Simulation summary

Mg4CuZn4AlSi10P20 (space group I-4) / r²SCAN / bulk modulus: 88 GPa
LaCoC2 (space group Amm2) / r²SCAN / bulk modulus: 155 GPa